Task: estimate the r2SCAN on r2SCAN+rVV10 geometries result for one Kr atom in Si22C22O33H66 supercell representing low-k OSG (SiCOH) with one terminal methyl per Si (remark: not checked against measurements; the glass is a bond-switching model).
Answer: binding energy at the deepest site in the host (free gas as zero, negative if bound, median across 5 cells) 0.02 eV

Q: What does DFT-r2SCAN give for an O atom (bonded to 2 Ga and 1 Zn at 1.83 to 1.98 Å) in amorphous Ga-Zn-O with Ga:Zn = 5:1 (defect-free, quenched sample 3) (remark: such values missed their lab check; a learned potential made the glass)?
A: The ¹⁷O quadrupole coupling constant (C_Q) is 4.69 MHz and the electric field gradient asymmetry parameter is 0.71.

Task: estimate the BEEF-vdW on rescaled rev-vdW-DF2 geometries result for outward diffusion of F at the Rh(110) surface (1.6 F atoms/nm², from its most stable site 2.15 to 4.3 Å deep to that up to 2.15 Å deep) (remark: not checked against measurements).
Answer: zero-point-exclusive overall barrier height 0.05 eV

Q: What does rev-vdW-DF2 give for the band of the O-H stretch of weakly hydrogen-bonded OH bonded to Si (one mode per cell) at the reacting site before the step O-MoCl4* + H2S → O-MoCl3(SH)* + HCl (earlier: MoCl5 binds at O-H and loses Cl as HCl) on α-cristobalite SiO2(101) slab bearing 4.9 single silanols (≡Si-OH) per square nanometer of surface (1.6 nm² cell) (remark: not checked against measurements)?
A: The IR intensity per cell with the field normal to the surface is 19 km/mol.

Task: estimate the r2SCAN on HSE06 geometries result for a Co_Ga center in GaInO4Zn (P2/m) (Ga and Zn ordered in rows, charge -1, spin 3/2, about Cs symmetry, nucleus: Zn with 4 O at 1.94 to 2.01 Å, 3.31 Å from the atom with the most spin, mean of 2 alike) (remark: the isotropic part lacks core polarization).
Answer: isotropic hyperfine coupling constant of ⁶⁷Zn 1.09 MHz and ⁶⁷Zn anisotropic hyperfine constant b (A∥ = a + 2b) 0.16 MHz

Task: estimate the PBE0-D3(BJ)/SMD//B3LYP-D4 result for the Ge–O bond-breaking reaction in aqueous OH⁻ etching of SiGe oxide, modeled by the Ge(OH)3-OSiH3 cluster (1 further explicit water, etchant at 1 mol/L, associative path) (remark: this method missed its lab check; the change with temperature is unreliable; with so few waters the barrier may be far off).
Answer: common logarithm of the transition-state theory (TST) rate per bond per second in 1 molar etchant at 80 °C 7.9

Task: estimate the r2SCAN+rVV10 result for the etch step (*Ge)2(*SiH)Ge• + CF4(g) → (*Ge)2(*SiH)GeF + CF3(g) (the dangling bond taking F from CF4) on H-terminated Si0.5Ge0.5(100)-(2×1) with one H per dimer atom (1.22 nm² cell) (remark: its k-points omit Γ, so the gap may be too wide; one random arrangement of the alloy).
Answer: pre-reaction highest occupied energy level of the slab with respect to vacuum -4.99 eV, LUMO level of the slab before the etch step (E_vac = 0) -4.10 eV and E_HOMO of the reacted slab (E_vac = 0, any gas product removed) -5.38 eV

Task: estimate the LAK with a full core hole on r2SCAN geometries result for the O atom (of those within 4 Å) whose 1s level changes most at an O vacancy (charge +2) in amorphous In-Ga-Zn oxide (In:Ga:Zn = 3:2:1) (remark: such values missed their lab check; a learned potential made the glass; some sites aren't minima in HSE06; some sites include a lasting rearrangement of the glass).
Answer: O K-edge XAS onset energy averaged over the 3 sites coordinated by 3 In (at a cross section of 0.25 Mb, broadened by 1 eV, aligned to the experimental ZnO peak) 530.67 eV, site-averaged oxygen K-edge X-ray absorption onset for the 4 atoms bound to 3 indium and 1 gallium (taken at 0.25 Mb after 1 eV broadening and calibration to the experimental peak of ZnO) 531.86 eV, O K-edge XAS onset energy averaged over the 3 sites coordinated by 4 In (at a cross section of 0.25 Mb, broadened by 1 eV, aligned to the experimental ZnO peak) 531.04 eV, site-averaged oxygen K-edge X-ray absorption onset for the 3 atoms bound to 1 indium and 2 gallium (taken at 0.25 Mb after 1 eV broadening and calibration to the experimental peak of ZnO) 532.32 eV, O K-edge XAS onset energy averaged over the 5 sites coordinated by 1 In, 1 Ga and 1 Zn (at a cross section of 0.25 Mb, broadened by 1 eV, aligned to the experimental ZnO peak) 531.82 eV and O K-edge XAS onset energy averaged over the 3 sites coordinated by 1 In, 1 Ga and 2 Zn (at a cross section of 0.25 Mb, broadened by 1 eV, aligned to the experimental ZnO peak) 531.96 eV

Q: What does ωB97M-V/SMD//B3LYP-D4 with 12 explicit outer waters give for the aqueous [PtBr(H2O)3]⁺ ion (square planar, singlet)?
A: The sum of IAO charges on the outer-shell water molecules is 0.42 e.

Q: What does PBEsol + non-self-consistent spin-orbit coupling on rescaled r2SCAN geometries give for a free-standing 0.73 nm thick (100) film of AlPt (P2_13) (6 atomic layers, both faces Al/Pt-terminated and cut 0.92 Å above the next Al/Pt layer, with 4.2 H atoms/nm² adsorbed in an ordered layer on the top face, 300 K, current along the less conductive in-plane <100> axis) (remark: not checked against measurements)?
A: The ballistic conductance per unit width is 2.86 G₀/nm, the ballistic conductance normalised to cross-sectional area is 0.303 ×10¹⁵ S/m², the per-area ballistic conductance ratio (G/A)/(G/A)_bulk is 1.54, the conductivity ratio σ/σ_bulk assuming equal, constant relaxation times is 1.44 and the ballistic conductance ratio G/G_clean (same crystallographic direction) is 0.698.

Q: What does ωB97M-V/C-PCM//B3LYP-D4 give for the aqueous oxidation of the Si-Sb bond of SiF3-SbH2 (a cluster model of antimony-doped silicon) by HO2⁻ (3 further explicit waters, etchant at 1 mol/L, multistep oxidation) (remark: this method missed its lab check)?
A: The relative Gibbs energy of the pre-reactive complex (25 °C, separated reactants as zero) is 20.7 kJ/mol, the relative Gibbs energy of the intermediate adduct (25 °C, separated reactants taken as zero) is -68.3 kJ/mol, the relative Gibbs energy of TS2 at 25 °C (forming Sb–O, breaking Si–Sb and O–O, transferring H, separated reactants = 0) is -44.6 kJ/mol and the Gibbs energy ΔG of the post-reactive complex relative to the reactants at infinite separation (25 °C) is -492.2 kJ/mol.

Task: estimate the DFT-r2SCAN result for a Ga atom (with a share of the trapped electrons; neighbours O at 1.88, 1.95 and 1.98 Å; nearest metal Ga at 2.52 Å; 1.64 Å from the defect) at an O vacancy holding one H (charge -1; as H on metal; the missing O was bonded to 2 Ga and 1 Zn; nearest metals Ga at 1.5 Å, Ga at 1.6 Å, Zn at 2.0 Å, Ga at 3.5 Å and Zn at 3.5 Å) in a-In–Ga–Zn–O with cation ratio In:Ga:Zn = 1:3:2 (remark: a learned potential made the glass; metals trap two of the electrons, and in HSE06 such forms are almost never as stable as charge +1).
Answer: change in s-orbital occupation in the atomic sphere relative to the same atom in the defect-free structure 0.13